First-principles data

PBEsol gives the (11-20) surface plane of Sc2NS (P63/mmc, No. 194) (thickness t = 6.6 Å) a work function of 3.00 eV.

r²SCAN+SOC predicts that the (10-10) surface plane of YbZnSn (P63mc, No. 186) (thickness t = 8.0 Å) has a work function of 4.49 eV.

r²SCAN+rVV10 predicts that the (110) surface plane of Ru4Rh5 (I4/mmm, No. 139) (thickness t = 11.3 Å) has a work function of 5.24 eV.

r2SCAN gives a nanosheet of HfNbS2Te2 (P2/m, No. 10) (1-layer slab) a work function of 4.78 eV.

PBEsol predicts that the (11-20) surface of ZrNbRuC (P-6m2) (6.2 Å film) has a work function of 3.58 eV.

HSE06 predicts that the (100) surface of BaCo2Ga5 (Immm) (8.1 Å film) has a work function of 3.71 eV.

r²SCAN+SOC predicts that the (001) surface of MgZrSb (I4/mmm) (22.1 Å film) has a work function of 3.49 eV.

HISS+SOC gives a film with its surfaces parallel to the (100) planes of CoGe2 (about 7 Å thick, with nickel in place of the outermost cobalt) a work function of 4.95 eV.

HSE06 predicts that the (110) surface of SrCa5Mg4 (P4/mmm) (5.6 Å film) has a work function of 2.86 eV.

HSE06 predicts that the (11-20) surface of LiSrZnF6 (P312) (10.3 Å film) has a work function of 9.55 eV.

PBEsol gives the (10-10) surface plane of LaAg2Sn (P63/mmc, No. 194) (thickness t = 12.4 Å) a work function of 3.24 eV.

MVS predicts that the (010) surface plane of BaPt2AsSb (P21/m, No. 11) (thickness t = 6.9 Å) (remark: doubtful: the cell's symmetry or starting geometry may have kept it from a lower structure) has a work function of 3.59 eV.